First-principles data

tetragonal (P42/nmc) ZrO2 with Ni on 3.12% of the cation sites and compensating vacancies on 1.56% of the O sites, stress-free, one quasi-random Zr31NiO63 cell
functional: DFT (r2SCAN)
remark: the same calculation in r2SCAN+rVV10 missed its lab check
mean static permittivity (at fixed strain): 52.8
lowest principal static permittivity (at fixed strain): 19.0
middle principal static permittivity (at fixed strain): 67.9
highest principal static permittivity (at fixed strain): 71.5

Zr-substituted perovskite SrTiO3 (4 Zr on Ti sites per 8 formula units), one quasi-random cell, stress-free, space group Cc, pseudocubic axes a ≤ b ≤ c, single domain at 0 K and fixed strain
functional: r2SCAN+rVV10 with PBEsol's Born charges and ε∞
remark: this method missed its lab check; the cell is polar, so this may be a frozen ferroelectric's response; omits the quantum motion that keeps real SrTiO3 non-polar
mean static permittivity: 63.7
static permittivity along a: 70.5
static permittivity along b: 60.3
static permittivity along c: 60.3

rutile TiO2 with 2 Ga_Ti and 1 V_O per 8-f.u. cell, lowest-energy ordering identified, epitaxial (001) film strained biaxially by +2%, P1, parent rutile axes with a ≤ b, single-domain state at T = 0 K, strain held fixed
functional: DFT (LDA)
remark: the same calculation in r2SCAN+rVV10 missed its lab check; the cell is polar, so this may be a frozen ferroelectric's response; undoped rutile TiO2 comes out much too soft
mean static permittivity: 178
static permittivity normal to the film: 52.7
static permittivity along a: 226
static permittivity along b: 257
static permittivity along c: 52.8

ferroelectric orthorhombic phase of ZrO2 with 12.5% Ge on cation sites, the dopants in a cluster of adjacent sites, unstrained Zr28Ge4O64 supercell
functional: DFT (LDA)
mean static permittivity (at fixed strain): 27.0
static permittivity along the long axis a (at fixed strain): 20.4
static permittivity along b (at fixed strain): 27.7
static permittivity along the polar axis c (at fixed strain): 33.1